Simulation summary

At the DFT-HSE06 level, Hf-site La in monoclinic hafnium dioxide (charge 0, spin 1/2, about C1 symmetry, nucleus: Hf with 7 O at 2.03 to 2.22 Å, 3.12 Å from the atom with the most spin) (remark: the isotropic part lacks core polarization) shows a principal ¹⁷⁷Hf hyperfine value (smallest in size) of -6.93 MHz, a principal ¹⁷⁷Hf hyperfine value (middle in size) of -7.05 MHz and a principal ¹⁷⁷Hf hyperfine value (largest in size) of -7.94 MHz.